* SiGe (F-43m) with Mn on 3.12% of the Ge sites (7.3×10²⁰ cm⁻³), ordered alloy, periodic array of neutral dopants, at the undoped r2SCAN lattice, no spin-orbit coupling: r²SCAN (remark: not checked against measurements; its carriers are neither clearly free nor bound) energy shift of the bottom of the conduction band on doping, with the cores of the host atoms lined up 0.027 eV, unfolded spectral weight of the conduction band minimum 83 %, manganese character of the conduction band edge 15 %, conduction band edge spin splitting (minority minus majority) -0.159 eV
* α-Al2O3 in R-3c, Si on Al's site next to interstitial O, charge -3, atom: Al with 6 O at 1.92 to 2.26 Å and 1 Si at 2.40 Å, 2.4 Å from the defect: PBEsol ΔSCF on r2SCAN geometries (remark: such values missed their lab check, which had only other elements) Al 2p binding energy shift with respect to the pristine bulk -1.30 eV
* RhAl in Pm-3m, Cr on Rh's site, rich limits set by the pure elements or spontaneous vacancies, ignoring other compounds: PBEsol on r2SCAN geometries (remark: not checked against measurements) solution energy of Cr under Rh-rich conditions, relative to bulk Cr 2.41 eV, solution energy of Cr under Al-rich conditions, relative to bulk Cr 0.47 eV
* Cl dopant at the O site of amorphous Ga-Zn-O with cation ratio Ga:Zn = 1:1: HSE06 (remark: a learned potential made the glass; not checked against measurements) standard deviation over sites of the Fermi level, counted upwards from the conduction band minimum, at which the ion takes two electrons and parts into a neutral O vacancy and a distant ion (charge +1) 0.38 eV
* anatase TiO$_2$, complex formed by a F substitutional on O and an Y substitutional on Ti (F$_{\mathrm{O}}$–Y$_{\mathrm{Ti}}$), charge +1, spin 1/2, about C2v symmetry, nucleus: F with 2 Ti at 2.16 to 2.18 Å and 1 Y at 2.22 Å, part of the defect, 4.55 Å from the atom with the most spin: r2SCAN on HSE06 geometries (remark: a lower, rearranged state exists; in a test radical the isotropic part was over 25% off the all-electron value) isotropic ¹⁹F hyperfine coupling constant -4.26 MHz, anisotropic hf coupling A$_{aniso}$ of ¹⁹F (A∥ = A$_{iso}$ + 2A_aniso) -0.19 MHz
* B2H6 adsorbed on bare Cu(100), coverage 0.99 per nm², intact: rev-vdW-DF2 (remark: the same calculation in r2SCAN+rVV10 missed its lab check) adsorption energy, negative when adsorption is favourable -0.28 eV
* interstitial B at the (211) twin boundary in C11b MoSi$_2$, preferred interstitial site, areal solute density 1/0.85 nm⁻²: r²SCAN (remark: not checked against measurements) E$_{segr}$ vs interstitial solute in bulk MoSi$_2$ (<0 = bound) -1.21 eV
* rhodium cyclo[C(CH$_2$)CHCHCHCH] fragment on Rh(211) with a 5.6 O/nm² precoverage, supercell area of 1.07 nm²: rev-vdW-DF2 (remark: this method missed its lab check on clean surfaces; an adsorbate's ring lies on the surface, and has nearly left its metal; the search may have missed a lower arrangement of the layer; it binds differently on the clean surface) adsorption energy difference from the bare surface (positive if weaker) 0.70 eV
* amorphous 1:4:1 indium-gallium-zinc oxide, O atom (neighbours Ga at 1.80 Å (which has 4 O), Ga at 1.85 Å (4 O), Ga at 1.93 Å (5 O)), sample 7, generated by quenching, no defect introduced: r2SCAN ΔSCF (remark: not checked against measurements; a learned potential made the glass) E$_B$(O 1s) − ⟨E$_B$(O 1s, defect-free film)⟩ 0.78 eV
* ligand-exchange equilibrium [TiO(H$_2$O)$_5$]²⁺ + C$_3$H$_6$O$_3$ ⇌ [Ti(C$_3$H$_5$O$_3$)(OH)(H$_2$O)$_3$]²⁺ + 2 H$_2$O in water, ligand, in any protonation state: L-lactate: r2SCAN-D4/SMD//B3LYP-D4 with no outer waters (remark: not checked against measurements, and ωB97M-V/SMD's mean absolute error on binding constants is 9.3 log units) common logarithm of the reaction equilibrium constant at 25 °C 2.0
* AlN, complex formed by a Ca substitutional on Al and a Sc substitutional on Al (Ca$_{\mathrm{Al}}$–Sc$_{\mathrm{Al}}$), charge 0, spin 1/2, about C1 symmetry, nucleus: Ca with 4 N at 2.18 to 2.23 Å, part of the defect, 2.23 Å from the atom with the most spin: DD-PBE0 on HSE06 geometries ⁴³Ca quadrupolar coupling constant C$_Q$ -3.85 MHz, Voronoi atomic spin population ρ 0.047 electrons
* GeSe$_2$ glass, one Xe atom: transition-state theory on PBE0-D3(BJ) on r2SCAN+rVV10 geometries (remark: not checked against measurements; a learned potential made the glass; uncertain by an order of magnitude or more; a real film may be far more permeable; in some cells what the saddle joins is unconfirmed, or counted from a lower form of the glass, or the top is approximate, as no saddle converged) log10 of the permeability coefficient in mol/(m·s·Pa) at infinite dilution and 25 °C, median over 5 simulation cells -32.4, log10 of the permeability coefficient in mol/(m·s·Pa) at infinite dilution and 200 °C, median over 5 simulation cells -25.7, log10 of the permeability coefficient in mol/(m·s·Pa) at infinite dilution and 400 °C, median over 5 simulation cells -22.2
* amorphous In-Ga-Zn oxide (In:Ga:Zn = 2:3:1), O atom (bonded to 2 Ga and 1 Zn; 2.76 Å from the defect) at interstitial H (charge -1; as a hydroxyl; nearest metals Zn at 2.3 Å, Ga at 2.5 Å, In at 2.7 Å, In at 3.0 Å and Ga at 3.1 Å): LAK on r2SCAN geometries (remark: such values missed their lab check; a learned potential made the glass; it may ionize in a larger cell; metals trap two of the electrons, and in HSE06 such forms are almost never as stable as charge +1; includes a lasting rearrangement of the glass) ¹⁷O quadrupole coupling C_Q (eQV_zz/h) 4.69 MHz
* alpha-quartz SiO$_2$, Ir in an interstitial position (Ir$_{\mathrm{i}}$), charge +2, spin 1/2, about C1 symmetry, nucleus: O with 2 Si at 1.63 to 1.66 Å and 1 Ir at 2.47 Å, 2.47 Å from the atom with the most spin: DD-PBE0 on HSE06 geometries (remark: the sign means little, as η is near 1) ¹⁷O quadrupole coupling constant 4.66 MHz
* clean AlN(11-20), neutral S atom on N's site, 1.07 nm² cell: r2SCAN+rVV10 (remark: its k-points omit Γ, so the gap may be too wide; the reference has a trapped carrier, so it depends on that one's depth) highest occupied level of the slab (with S in the fifth atomic layer, relative to vacuum) -3.26 eV, lowest unoccupied level of the slab (with S in the fifth atomic layer, relative to vacuum) -2.53 eV
* an extra Au atom in amorphous Mo2C, relaxed from the largest voids, mean over sites: r²SCAN (remark: not checked against measurements; a learned potential made the glass) solution energy relative to bulk Au 2.35 eV